Computed values

Calculations on a surface Ir atom (bonded to 9 Ir, and to W of the adsorbate; 0.3 Å above the adsorbate-free surface's top heavy atom) beside intact adsorbed WCl6 on pristine Ir(111) (coverage = 0.98/nm2) with r2SCAN+rVV10 (remark: at best metastable, as a reacted form is lower) yield a smallest bonded Ir–Ir distance of 2.73 Å, a longest Ir–Ir bond length of 2.88 Å and an Ir(surface)-W(adsorbate) bond distance of 2.33 Å.